First-principles data

## a 5-layer stack of WS2 in AbA BcB CbC BcB AbA stacking, sites lettered from the bottom, anions in capitals
optB86b-vdW results
remark: not checked against measurements; this method probably binds layers somewhat too strongly
per-interface interlayer cohesive energy: 25.26 meV/Å^2

## H-terminated Si(100)-(2×1) (one H per dimer atom), band of the antisymmetric C-H stretch of CH3 bonded to C (12 modes per cell) at the reacting site after the step Si-H* + Hf(NEt2)4 → Si-Hf(NEt2)3* + HNEt2, supercell cross-section 1.2 nm²
DFT-PBEsol results
remark: the product may have lower forms
average bond length for the stretching mode: 1.103 Å

## AlN (P63mc), ordered alloy with C on 1 of 8 Al sites, wurtzite structure, neutral Al7CN8 cell of symmetry Cm
DFT-PBEsol results
lattice constant a_avg expressed for the parent unit cell: 3.107 Å
mean b lattice parameter, host cell: 3.059 Å
mean cell parameter c, normalised to the host cell: 4.884 Å
mean interaxial angle β of the host cell: 87.92 degrees
mean host-cell angle γ: 119.49 degrees

## N diffusion in bulk fcc Ir
RPBE results
remark: the same calculation in r2SCAN missed its lab check
relative stability of substitutional N (energy above the lowest-energy N state there): 0.81 eV
excess energy of N on an interstitial site over the most favorable N configuration there: 0.00 eV

## copper interstitial close to the amorphous Al₂O₃/amorphous InGa₃Zn₂O₈ interface, 1.0 Å from interface 2 in a-InGa₃Zn₂O₈, bonded to 4 O for q = +3 and to 2 O for q = +1
HISS results
remark: one site in one model; includes a wider rearrangement of the stack; the defect moves or rebonds away from this site; not converged with the cell's size
effective U for charge state +2: 2.72 eV

## amorphous-phase Ga₂O₃, O atom (neighbours Ga at 1.83 Å (which has 4 O), Ga at 1.89 Å (5 O), Ga at 2.01 Å (6 O)), non-defective cell, melt-quench realization 6
DFT-r2SCAN results
remark: not checked against measurements; a learned potential made the glass
O 1s BE shift (initial state only) vs. mean O BE of the defect-free film: -0.03 eV

## Ge(100)-(2×1) with one SH and one H on each dimer (SH all on the same side of the row) and adsorbed NH₂, coverage 0.78 per nm², reacted: NH3 (with H from the surface, on Ge)
RPBE-D3//r2SCAN+rVV10 results
remark: not checked against measurements; electrons probably enter the slab's conduction band, so it's sensitive to the cell and method; other products may be lower
energy change on reactive adsorption of the gas-phase molecule (negative if exothermic): -2.19 eV

## 4H-SiC, (Ga_Si–Cᵢ) defect complex, most favourable atomic arrangement for each defect charge
DFT-r2SCAN results
remark: its two charges lie on unlike sites or axes; not checked against measurements
E(+1/0) - E_VBM: 1.20 eV
shift per unit pressure of the (+1/0) defect level measured from the valence band edge, E_T − E_V: 0 meV/GPa
pressure coefficient of E_C − ε(+1/0): 3 meV/GPa